Simulation summary

Formula	System	Theory	Remark	Electric quadrupole coupling constant C_Q of the O-17 nucleus [MHz]
amorphous InGaZnO4 of low density (5.24 g/cm³)	O atom (bonded to 2 In and 1 Zn at 1.95 to 2.07 Å), defect-free, quenched sample 1	r2SCAN with semicore states	such values missed their lab check; a learned potential made the glass	5.06